DFT results

crystal & case & theory & remark & energy of the pre-reaction complex relative to the gas-phase molecule and the bare glass [eV] \\
\hline
densified amorphous SiO2 & reaction Si-O + NH3 → Si-NH2 + H-O of one molecule with one Si-O bond, at one 1.63 Å bond picked for a low product, with the attacked Si bonded to 4 O, and the leaving O to 2 Si at an angle of 138° to the bond & rev-vdW-DF2 on r²SCAN+rVV10 geometries & not checked against measurements; the glass is a bond-switching model; other bonds change too & 0.41 \\
hydrogenated amorphous silicon, with 10% H (modelled as H12Si108) & reaction Si-H + H2S → Si-SH + H2 of one molecule with one Si-H bond, at one 1.49 Å bond picked for a low transition state, with the attacked Si bonded to 1 H and 3 Si, and the leaving H to 1 Si & r²SCAN+rVV10 & not checked against measurements; a learned potential made the glass; some cells of the glass have a lower form & -0.49 \\
glassy WO3 & reaction W-O + H2S → W-SH + H-O of one molecule with one W-O bond, site selected as typical, W–O distance 1.93 Å, first shell of 6 O for the attacked W and 2 W for the leaving O, W–O–W = 109° & r²SCAN+rVV10 & not checked against measurements; a learned potential made the glass; its cells are open ones, with large voids; the search is unsure in glasses with a metal & -0.50 \\
glassy La2Si2O7 & reaction La-O + H2 → La-H + H-O of one molecule with one La-O bond, one representative bond of length 2.53 Å between the attacked La (bound to 8 O) and the departing O (bound to 4 La, at 93°, 103° and 111° to the bond) & r²SCAN on r²SCAN+rVV10 geometries & not checked against measurements; a learned potential made the glass; other bonds change too; the search is unsure in glasses with a metal; counted from a lower form of the glass & 0.62 \\
glassy As2Se3 & reaction Se-Se + HCl → Se-Cl + H-Se of one molecule with one Se-Se bond, at one 2.35 Å bond picked for a low transition state and for a low product, with the attacked Se bonded to 1 Se and 1 As, and the leaving Se to 1 Se and 1 As at an angle of 92° to the bond & r²SCAN+rVV10 & not checked against measurements; a learned potential made the glass & 0.12 \\
glassy GeS2 & reaction Ge-S + HBr → Ge-Br + H-S of one molecule with one Ge-S bond, site selected as typical, Ge–S distance 2.22 Å, first shell of 4 S for the attacked Ge and 2 Ge for the leaving S, Ge–S–Ge = 106° & rev-vdW-DF2 on r²SCAN+rVV10 geometries & not checked against measurements; a learned potential made the glass & -0.34 \\
amorphous GeSe & reaction Ge-Ge + HF → Ge-F + H-Ge of one molecule with one Ge-Ge bond, at one 2.62 Å bond picked for a low transition state, with the attacked Ge bonded to 2 Se and 2 Ge, and the leaving Ge to 1 Se and 2 Ge at angles of 81° and 101° to the bond & PBE0-D3(BJ) on r²SCAN+rVV10 geometries & not checked against measurements; a learned potential made the glass & 0.35 \\